Simulation summary

HSE06 hybrid DFT predicts that Li2GeTe3 (space group Imm2) has an enthalpy of formation of -0.60 eV atom⁻¹. mBEEF predicts that PdAuSn8 (space group P2/c, monoclinic) (2 + 2 superlattice) (remark: doubtful: it includes the strain energy of another functional's geometry) has an enthalpy of formation of -0.17 eV atom⁻¹. DFT-LDA predicts that post-perovskite magnesium metagermanate has an enthalpy of formation of -2.39 eV atom⁻¹. Measurements on MgGeO3 (phase not stated) find a formation enthalpy of -1208.3 kJ/mol (298 K). MS0 predicts that LaYIr2As2 (space group Imm2, orthorhombic) (1 + 1 superlattice) has an enthalpy of formation of -1.02 eV atom⁻¹.